Computed values

GeO6W2 (P2_1/c, No. 14); r2SCAN+U; V/N 10.9 Å³/atom
LaMgZnNbN4 (I-4); r2SCAN; V/N 13.7 Å³/atom
BiC4Li4 (P3m1, No. 156); r2SCAN; V/N 14.2 Å³/atom
F8SSi (R3, No. 146); r2SCAN+rVV10; V/N 20.7 Å³/atom